formula	symmetry	case	functional	average outward breathing displacement of the defect's nearest neighbours [Å]	maximum displacement of a host atom from its unrelaxed position [Å]
In4Se3S	P3m1	neutral Se vacancy (site 3 of 3), 32-atom cell	PBE+D3(BJ)	-0.263	0.269